Calculated properties

ScInGa$_2$Al$_4$O$_{12}$ (space group Pm) | PBEsol | avg. distance from Sc to its 4 NNs: 1.953 Å | avg. distance from In to its 4 NNs: 2.131 Å
Sc$_2$Al$_2$SiO$_8$ (space group Cm) | PBE | avg. distance from Sc to its 4 NNs: 2.014 Å
In$_2$Ga$_2$ScAlN$_6$ (space group P1) | LDA | avg. distance from Sc to its 4 NNs: 2.064 Å
ScGaInAlO$_6$ (space group Cm) | PBEsol | avg. distance from Sc to its 4 NNs: 2.086 Å | avg. distance from Ga to its 4 NNs: 1.847 Å